Calculations on a slab model of the monoclinic HfO$_{2}$ ($\bar{1}$11) surface (P21/c, free-standing, 6 cation layers) (with 2 H2O taken up on each face, doped with 1 La for Hf and 1 interstitial H per 44 Å² cell, dopants in the middle layers) with PBEsol on r2SCAN+rVV10 geometries (remark: not checked against measurements; sensitive to the arrangement of H) yield a magnitude of the dopant-induced change in the vacuum potential step across the slab of 0.61 eV.